Computed values

amorphous InGaZnO$_{4}$ quenched at 270 K/ps, O atom (bonded to 1 In, 1 Ga and 2 Zn; 3.72 Å from the defect) at interstitial H (charge -1; as a hydroxyl; nearest metals Ga at 2.5 Å, Ga at 2.6 Å, Zn at 2.6 Å, In at 2.7 Å and Ga at 2.8 Å); LAK on r²SCAN geometries (remark: such values missed their lab check; a learned potential made the glass; it may ionize in a larger cell; metals trap two of the electrons, and in HSE06 such forms are almost never as stable as charge +1; includes a lasting rearrangement of the glass); C_Q(¹⁷O): -3.82 MHz